reaction chain-C6* → 2 CCC* on Si-terminated PtSi(011) (axes b < a < c), chain-C6: a chain of bare carbon atoms by harmonic transition-state theory on r2SCAN+rVV10//rev-vdW-DF2 (remark: the same calculation in rev-vdW-DF2 missed its lab check on barriers) -> lg(k_fwd/s⁻¹) at 200 °C -9.9, lg(k_fwd/s⁻¹) at 300 °C -6.1, lg(k_fwd/s⁻¹) at 400 °C -3.5
zincblende ZnS(110) surface with one H2S adsorbed per surface Zn atom and 1/3 of the molecules dissociated to SH + H, band of the rock of SH2 bonded to Zn (mixed with the wag of SH2 bonded to Zn; the higher in wavenumber of 2 such; one mode per cell), slab model with a cell area of 1.2 nm² by DFT-PBEsol -> ν̃_harm 696 cm-1
bare Mo(110) by r2SCAN+rVV10 -> workfunction 4.75 eV
amorphous InGaZnO4 cooled from the melt at 270 K/ps, Zn atom (bonded to 4 O; 2.97 Å from the defect) at an O vacancy holding one H (charge -1; as H on metal; the missing O was bonded to 1 In and 2 Ga; nearest metals Ga at 1.7 Å, Ga at 1.8 Å, In at 2.5 Å, Ga at 3.4 Å and Zn at 3.4 Å) by HSE06 on r2SCAN geometries (remark: such values missed their lab check; a learned potential made the glass; metals trap two of the electrons, and in HSE06 such forms are almost never as stable as charge +1; includes a lasting rearrangement of the glass) -> ⁶⁷Zn quadrupole coupling C_Q (eQV_zz/h) 25.3 MHz
polar tetragonal (P4mm) BaTiO3(001) slab between the (001) faces of two short-circuited vanadium electrodes, 17 cation planes thick, ending in BaO, bcc V strained to fit the film, abrupt single-domain model, polarity named as it started, planes counted from the interface that the polarization points away from by r2SCAN+rVV10 (remark: not checked against measurements; the electrode is strained by up to 5.9%; the film lost most of its polarization as it relaxed) -> mean QTAIM charge of the cations in cation plane 1 1.42 e, mean QTAIM charge of the cations in cation plane 2 2.21 e, mean QTAIM charge of the cations in cation plane 3 1.56 e, mean QTAIM charge of the cations in cation plane 4 2.26 e, mean QTAIM charge of the cations in cation plane 5 1.56 e, mean QTAIM charge of the cations in cation plane 6 2.27 e
SiGe (F-43m) with Bi on 6.25% of the Si sites (1.5×10²¹ cm⁻³), ordered alloy, periodic array of neutral dopants, at the undoped r2SCAN lattice, no spin-orbit coupling by LAK on r2SCAN geometries (remark: not checked against measurements) -> E_V(doped) − E_V(undoped) with the host cores aligned -0.027 eV, fraction of spectral weight preserved at the valence band edge 96 %, percentage contribution of bismuth to the valence band maximum (VBM) 6.2 %, host-core-aligned shift of the conduction band minimum (CBM) with doping -0.150 eV, spectral weight P_Km(k) of the conduction band edge state 83 %, Bi contribution to the conduction band minimum 9.9 %
gaseous (CF3)2CHOH, name: hexafluoroisopropanol by CCSD(T)//ωB97X-D3(BJ) (remark: not checked against measurements) -> adiabatic electron affinity (rearranged anion) 0.19 eV, vertical detachment energy of the rearranged negative ion 4.73 eV
amorphous-phase In2O3, O atom (bonded to 4 In at 2.13 to 2.20 Å), no defects, quench #2 by LAK on r2SCAN geometries (remark: such values missed their lab check; a learned potential made the glass) -> oxygen-17 quadrupolar coupling C_Q -1.83 MHz